compound  symmetry  case  method  distance between the Co-Si neighbours that the load stretches most (at 0% mean linear strain) [Å]  distance between the Co-Si neighbours that the load stretches most (at 0.8% mean linear strain) [Å]  distance between the Co-Si neighbours that the load stretches most (at 2% mean linear strain) [Å]  distance between the Co-Si neighbours that the load stretches most (at 4% mean linear strain) [Å]  distance between the Co-Si neighbours that the load stretches most (at 6% mean linear strain) [Å]  distance between the Co-Si neighbours that the load stretches most (at 8% mean linear strain) [Å]
cobalt disilicide  No. 225  CaF2 prototype, uniform dilation under tensile load  r²SCAN  2.300  2.319  2.346  2.393  2.439  2.485